Simulation summary

Crystal, Symmetry, Method, Energy above hull [meV/atom], Cohesive energy [eV/atom], Density [g/cm³]
Ba3SiN3H, Cmce, r²SCAN, 0.0, 4.47, 5.33